First-principles data

r2SCAN+rVV10 predicts that the reaction Ru(tmm)(CO)3 → Ru(tmm)(CO)2* + CO* (Ru(tmm)(CO)3 = tricarbonyl(trimethylenemethane)ruthenium) at a full inhibitor layer of (dimethylamino)trimethylsilane (bound by SiMe3(NMe2) → SiC3H9* + C2H6N*; 1.1 per nm²), less one molecule per cell, on Mo(110) with a (2×1) overlayer of 0.5 ML O in threefold hollow sites (cell footprint 1.82 nm²) has a Bader partial charge on the reacting Mo atom in the transition-state structure of 0.43 e, a Bader partial charge on the reacting Ru atom in the transition-state structure of 0.79 e and a Bader partial charge on the reacting C atom in the transition-state structure of 0.85 e.